Calculated properties

VTiO₄ (Pc) was studied in DFT-PBEsol, where its net moment equals 0.17 μB per atom.